DFT results

crystal  symmetry  functional  remark  B/G  P-wave velocity V_P [km s⁻¹]  transverse elastic wave velocity v_t [km s⁻¹]  average sound speed v_avg [km s⁻¹]  Debye temperature T_D [K]  minimum lattice thermal conductivity [W m⁻¹ K⁻¹]
C6H6I2N2O  #2  r2SCAN+rVV10  -  2.00  3.00  1.64  1.83  232  0.63
ScPtSn  #189  r²SCAN  metallic, and in good metals electrons carry most of the heat  2.52  4.42  2.25  2.52  279  0.69
Na6MnSe4  #186  r2SCAN+rVV10  -  2.46  3.78  1.94  2.17  223  0.51
K2NiF4-type Rb2NiF4  -  r2SCAN+U  -  2.19  4.19  2.23  2.49  292  0.75